Computed values

Crystal, Symmetry, Case, Method, Result
Tl₂MnI₆O₁₈, No. 148, -, PBE+U, lattice constant a 11.60 Å; lattice constant c 11.66 Å
Sc₂PBr₂Cl, No. 47, -2% equibiaxial strain in (010), PBE, lattice constant a 5.076 Å; lattice constant b 5.394 Å; lattice constant c 5.268 Å; density 3.639 g/cm³; mean distance to the nearest neighbour 2.570 Å; shortest distance from Cl to its first shell of neighbours 2.538 Å